Within ωB97X-D3(BJ), the protonolysis reaction Mo(CH$_3$O)Cl$_4$(g) + CH$_3$OH(g) → Mo(CH$_3$O)$_2$Cl$_3$(g) + HCl(g) is found to have an entropy change of the reaction at 298 K and 1 bar of -28.0 J/(mol K) and a zero-point energy correction to the reaction enthalpy of -8.8 kJ/mol. Within ωB97X-D3(BJ), the gas-phase oxidative addition PtCl2(CO)2 + PH3 → PtH(PH2)Cl2(CO)2 is found to have an entropy change of the reaction at 298 K and 1 bar of -135.7 J/(mol K) and a zero-point energy correction to the reaction enthalpy of 5.5 kJ/mol. Within ωB97X-D3(BJ), the protonolysis reaction Ti(OH)$_3$F(g) + H$_2$O(g) → Ti(OH)$_4$(g) + HF(g) is found to have an entropy change of the reaction at 298 K and 1 bar of -6.9 J/(mol K) and a zero-point energy correction to the reaction enthalpy of -3.6 kJ/mol. Within ωB97X-D3(BJ), the gas-phase ligand exchange InCl3 + BBr3 → InBrCl2 + BBr2Cl is found to have an entropy change of the reaction at 298 K and 1 bar of 16.5 J/(mol K) and a zero-point energy correction to the reaction enthalpy of 0.6 kJ/mol. Within ωB97X-D3(BJ), the gas-phase oxidative addition CoH(PF3)3 + NH3 → CoH2(NH2)(PF3)3 (remark: a species has a lower, rearranged form; the path may end in a higher isomer of the product; a species is a high-lying quintet, not what would really form) is found to have an entropy change of the reaction at 298 K and 1 bar of -111.2 J/(mol K) and a zero-point energy correction to the reaction enthalpy of -16.0 kJ/mol. Within ωB97X-D3(BJ), the gas-phase protolysis ScCp2Cl + HCOOH → Sc(HCOO)CpCl + CpH is found to have an entropy change of the reaction at 298 K and 1 bar of 9.3 J/(mol K) and a zero-point energy correction to the reaction enthalpy of -4.3 kJ/mol. Within ωB97X-D3(BJ), the protonolysis reaction Al(CH$_3$O)$_2$Cl(g) + CH$_3$OH(g) → Al(CH$_3$O)$_3$(g) + HCl(g) is found to have an entropy change of the reaction at 298 K and 1 bar of -18.0 J/(mol K) and a zero-point energy correction to the reaction enthalpy of -10.7 kJ/mol. Within ωB97X-D3(BJ), vapor-phase GeH$_2$ insertion into a bond of NbF$_5$ producing Nb(GeH$_2$F)F$_4$ (remark: the bond is only partly broken in the product) is found to have an entropy change of the reaction at 298 K and 1 bar of -150.0 J/(mol K) and a zero-point energy correction to the reaction enthalpy of 13.5 kJ/mol. Within PBE0-D3(BJ), the gas-phase reaction LaCp2(vinyl) → LaCp2 + vinyl (remark: not checked against measurements) is found to have an entropy change of the reaction at 298 K and 1 bar of 180 J/(mol K). the gas-phase reaction Ti(C5Me5)H3 → Ti(C5Me5)H2 + H was studied in PBE0-D3(BJ) (remark: not checked against measurements; a structure keeps a stray imaginary mode), where its entropy change of the reaction at 298 K and 1 bar equals 134 J/(mol K). the gas-phase insertion MoCl4 + SiHCl → Mo(SiHCl2)Cl3 was studied in ωB97X-D3(BJ), where its entropy change of the reaction at 298 K and 1 bar equals -158.9 J/(mol K) and its zero-point energy correction to the reaction enthalpy equals 11.1 kJ/mol. Within ωB97X-D3(BJ), the protonolysis reaction Hf(NH$_2$)$_2$Cl$_2$(g) + NH$_3$(g) → Hf(NH$_2$)$_3$Cl(g) + HCl(g) is found to have an entropy change of the reaction at 298 K and 1 bar of -8.1 J/(mol K) and a zero-point energy correction to the reaction enthalpy of -10.2 kJ/mol. the gas-phase abstraction Zn(CH3)2 + NH2 → Zn(CH2)(CH3) + NH3 was studied in ωB97X-D3(BJ), where its entropy change of the reaction at 298 K and 1 bar equals 5.4 J/(mol K) and its zero-point energy correction to the reaction enthalpy equals 5.5 kJ/mol. the protonolysis reaction SiCl(CH$_3$)$_2$(OH)(g) + H$_2$O(g) → SiCl(CH$_3$)(OH)$_2$(g) + CH$_4$(g) was studied in ωB97X-D3(BJ), where its entropy change of the reaction at 298 K and 1 bar equals -9.9 J/(mol K) and its zero-point energy correction to the reaction enthalpy equals 2.1 kJ/mol. the protolytic ligand exchange Sb(N(CH$_3$)$_2$)3 + HCOOH → Sb(N(CH$_3$)$_2$)2(HCOO) + HN(CH$_3$)$_2$ in the gas phase was studied in ωB97X-D3(BJ), where its entropy change of the reaction at 298 K and 1 bar equals 7.7 J/(mol K) and its zero-point energy correction to the reaction enthalpy equals 2.4 kJ/mol. Within ωB97X-D3(BJ), the gas-phase protolysis Pt(CH3)2Cp(OH) + H2O → Pt(CH3)Cp(OH)2 + CH4 is found to have an entropy change of the reaction at 298 K and 1 bar of -20.5 J/(mol K) and a zero-point energy correction to the reaction enthalpy of 2.7 kJ/mol. the gas-phase reaction MoO2Br2 + SiCl(OSiH3)3 → MoO2BrCl + SiBr(OSiH3)3 (second reactant: a molecular model of a chloride; surface modeled: silica) was studied in ωB97X-D3(BJ), where its entropy change of the reaction at 298 K and 1 bar equals 2.4 J/(mol K). the gas-phase abstraction Cu(P(CH3)3)(acac) + H → Cu(P(CH2)(CH3)2)(acac) + H2 (acac: acetylacetonate) was studied in ωB97X-D3(BJ), where its entropy change of the reaction at 298 K and 1 bar equals 12.9 J/(mol K) and its zero-point energy correction to the reaction enthalpy equals -7.2 kJ/mol. the protonolysis reaction Hf(CH$_3$O)$_4$(g) + CH$_3$SH(g) → Hf(CH$_3$O)$_3$(CH$_3$S)(g) + CH$_3$OH(g) was studied in ωB97X-D3(BJ), where its entropy change of the reaction at 298 K and 1 bar equals 10.2 J/(mol K) and its zero-point energy correction to the reaction enthalpy equals 7.7 kJ/mol. the gas-phase reaction Hf(OMe)3(OiPr) → Hf(OMe)3 + OiPr was studied in PBE0-D3(BJ) (remark: not checked against measurements), where its entropy change of the reaction at 298 K and 1 bar equals 184 J/(mol K). Br + Al(CH$_3$)$_3$ → HBr + Al(CH$_2$)(CH$_3$)$_2$ (abstraction, gas phase) was studied in ωB97X-D3(BJ), where its entropy change of the reaction at 298 K and 1 bar equals 32.1 J/(mol K) and its zero-point energy correction to the reaction enthalpy equals -16.3 kJ/mol. Within ωB97X-D3(BJ), the gas-phase protolysis Ta((CH3)3CN)(N(CH3)2)3 + CH3OH → Ta((CH3)3CN)(N(CH3)2)2(CH3O) + HN(CH3)2 is found to have an entropy change of the reaction at 298 K and 1 bar of 21.1 J/(mol K) and a zero-point energy correction to the reaction enthalpy of 2.5 kJ/mol. the gas-phase protolysis TaH3Cp2 + HI → TaH3CpI + CpH was studied in ωB97X-D3(BJ), where its entropy change of the reaction at 298 K and 1 bar equals 54.1 J/(mol K) and its zero-point energy correction to the reaction enthalpy equals 5.1 kJ/mol. the gas-phase ligand-exchange reaction SiBr$_4$ + BCl$_3$ → SiBr$_3$Cl + BBrCl$_2$ was studied in ωB97X-D3(BJ), where its entropy change of the reaction at 298 K and 1 bar equals 22.3 J/(mol K) and its zero-point energy correction to the reaction enthalpy equals -0.1 kJ/mol.